Computed values

| Compound | Case | Theory | Remark | log₁₀ of the rate of crossing the barrier from the gas, per free site, in s⁻¹, at p = 1 Torr and T = 100 °C | log₁₀ of the rate of crossing the barrier from the gas, per free site, in s⁻¹, at p = 1 Torr and T = 200 °C | log₁₀ of the rate of crossing the barrier from the gas, per free site, in s⁻¹, at p = 1 Torr and T = 300 °C | log₁₀ of the rate of crossing the barrier from the gas, per free site, in s⁻¹, at p = 1 Torr and T = 400 °C | log10(k/s⁻¹) from the adsorbed state at 100 °C | log10(k/s⁻¹) from the adsorbed state at 200 °C |
|---|---|---|---|---|---|---|---|---|---|
| α-cristobalite SiO2(101) with 4.9 single silanols per nm² | reaction Co(CO)3(NO) → Co(CO)2(NO)* + CO (neutral ligand's displacement), 1.63 nm² cell | transition-state theory on rev-vdW-DF2//r2SCAN+rVV10 | not checked against measurements | -11.8 | -9.0 | -7.1 | -5.7 | -4.2 | -0.5 |